Calculated properties

vdW-DF3-opt2 predicts that NbNiSi3 (Cmmm, #65) has an electronic DOS in a window of about ±0.2 eV centered on the Fermi energy of 0.506 states/eV per atom. PBEsol gives Pd6Au5Ag (P2/m, #10) (remark: without LO-TO splitting) a maximum zone-center phonon frequency (no LO-TO splitting) of 198 cm^-1.